[r2SCAN meta-GGA] iridium cobalt germanide (IrCoGe2) (#123), (110) surface, 8.2 Å thin film: total magnetic moment per atom = 0.3 Bohr magnetons per atom
[DFT (PBEsol)] Ba2N2F (C2/c): formation energy = -1.6 eV per atom